Computed values

Task: estimate the PBEsol+DMFT result for Co2GeIn [Fm-3m].
Answer: highest long-lived on-site d-electron moment in the paramagnetic (PM) phase 0.424 μ_B, largest instantaneous d-shell magnetic moment 1.398 μ_B and mass enhancement m*/m 1.818

Task: estimate the PBEsol+DMFT result for Ga2IrNi2PtTi2 [P-4m2] (cell parameters taken from Ti2IrPtNi2Al2).
Answer: highest long-lived on-site d-electron moment in the paramagnetic (PM) phase 0.184 μ_B, largest instantaneous d-shell magnetic moment 1.554 μ_B and mass enhancement m*/m 1.313

Task: estimate the PBEsol+DMFT result for Ga2Ti [Cmmm] ([010] axis strained uniaxially by -2.4%).
Answer: highest long-lived on-site d-electron moment in the paramagnetic (PM) phase 0.116 μ_B, largest instantaneous d-shell magnetic moment 1.632 μ_B and mass enhancement m*/m 1.144

Task: estimate the PBEsol+DMFT result for Hg3MnS2Te2 [R-3m].
Answer: highest long-lived on-site d-electron moment in the paramagnetic (PM) phase 4.772 μ_B and largest instantaneous d-shell magnetic moment 4.797 μ_B

Q: What does PBEsol+DMFT give for CCrGaV [P-3m1]?
A: The highest long-lived on-site d-electron moment in the paramagnetic (PM) phase is 0.257 μ_B, the largest instantaneous d-shell magnetic moment is 1.929 μ_B and the mass enhancement m*/m is 1.262.

Q: What does PBEsol+DMFT give for AuCo2InSn4 [P-3m1]?
A: The highest long-lived on-site d-electron moment in the paramagnetic (PM) phase is 0.207 μ_B, the largest instantaneous d-shell magnetic moment is 1.367 μ_B and the mass enhancement m*/m is 1.296.

Task: estimate the PBEsol+DMFT result for HfN4TiZr2 [Pmmm].
Answer: highest long-lived on-site d-electron moment in the paramagnetic (PM) phase 0.172 μ_B, largest instantaneous d-shell magnetic moment 1.460 μ_B and mass enhancement m*/m 1.119

Q: What does PBEsol+DMFT give for MnPd3Zn4 [P4/mmm] (under biaxial strain of -2% in the (001) plane)?
A: The highest long-lived on-site d-electron moment in the paramagnetic (PM) phase is 2.850 μ_B and the largest instantaneous d-shell magnetic moment is 3.117 μ_B.